DFT results

Cu3FeBa2As4 (space group P42/mcm)
functional: r2SCAN meta-GGA
surface energy of the most stable facet and termination: 0.58 J m⁻²
work function ϕ of the energetically favoured termination of the easiest-to-form crystal face: 2.52 eV